First-principles data

[mBEEF] Sc4AuAg2In in R-3m, neutral missing Ag atom, 32-atom cell, μi = μi(pure element) (remark: doubtful: it includes the strain energy of another functional's geometry): E_form = 1.44 eV
[DFT-PBEsol] CaTi2Ir2 in I4/mmm, neutral missing Ca atom, 25-atom cell, μi = μi(pure element): E_form = 3.59 eV
[DFT (r2SCAN)] Zr3IrRhAuZn3 in P3, neutral missing Zn atom, 27-atom cell, μi = μi(pure element): E_form = 1.68 eV
[hybrid DFT (HSE06)] Zr6AuSn2 in P31m, neutral antisite Au on the Sn sublattice, 27-atom cell, μi = μi(pure element) (remark: doubtful: it includes the strain energy of another functional's geometry): E_form = 1.27 eV